We ran r²SCAN+rVV10 on rescaled rev-vdW-DF2 geometries on penetration of atomic fluorine into the silicon-terminated (111) surface of CoSi2 (fluorine at 2.0 atoms per nm², moving from its lowest energy minimum at depths up to 2.58 Å to its lowest at depths of 2.58 to 5.16 Å) (remark: not checked against measurements; the thin clean slab is slightly more stable with its upper planes slid) and found that its overall energy barrier without zero-point correction is 0.66 eV.
When a Si dangling bond (backed by three N) near the interface of SiO2 on Si3N4 (6.8 Å deep in a-Si3N4, measured from interface 1) is calculated with HSE06 hybrid DFT (remark: one site in one model), the total spin magnetization in charge state -1 is 0.00 μB, the closest-neighbor bond length of the Si atom, to N, charge state -1 is 1.832 Å and the q_IAO(Si), charge state -1 is 0.62 e.
When the reaction Ir(Me-amd)(CO)2* + H* → Ir(CO)2* + HMe-amd* on Si-terminated IrSi(011) (axes b < a < c) (HMe-amd: N,N'-dimethylacetamidine, Me-amd: N,N'-dimethylacetamidinate) is calculated with RPBE//rev-vdW-DF2, the E_act vs. separately adsorbed reactants is 0.43 eV.
When a two-atom system of uncharged B and Re in free space (pair energy minus the sum of the isolated-atom energies, lowest state found) is calculated with scalar-relativistic LDA (remark: not checked against measurements; lacks spin-orbit coupling, which matters here), the interatomic potential energy U(r) at r = 0.7 Å is 185.3 eV, the interatomic potential energy U(r) at r = 0.8 Å is 107.8 eV, the interatomic potential energy U(r) at r = 0.9 Å is 63.49 eV, the interatomic potential energy U(r) at r = 1 Å is 36.98 eV, the interatomic potential energy U(r) at r = 1.1 Å is 20.41 eV and the interatomic potential energy U(r) at r = 1.2 Å is 9.932 eV.